Cr23C6-type Fe23B6 by DFT (r2SCAN) -> elastic constant (C11) 296 GPa, elastic constant (C12) 138 GPa, elastic constant (C44) 99.8 GPa